Compound	Theory	Remark	Barrier height for holes going from the film to the substrate [eV]	Barrier height for electrons going from the substrate to the film [eV]
F-43m GaAs(100) covered by I-42d ZnSiAs2(100), lattice match 2	HSE06 hybrid DFT	not checked against measurements	-0.13	0.23
Cmce P(010) on R-3m RbErO2(0001)	r²SCAN+rVV10 with HSE06 band edges	4f levels left out	0.23	-4.47